Simulation summary

r2SCAN run on tetragonal Ag1 Ba2 Pt4 Zn3 (P-4m2) finished: ΔEf = -0.6 eV per atom